Simulation summary

- Au3BiS4 (I-42m): DFT-PBEsol (remark: doubtful: two programs disagree under PBEsol) average volume per atom 23.7 Å^3/atom
- tetragonal MgMnCo2 (P4/mmm): DFT-HSE06 (remark: doubtful: it relaxed to a cell whose proportions differ from the given one's by over 8%) average volume per atom 15.4 Å^3/atom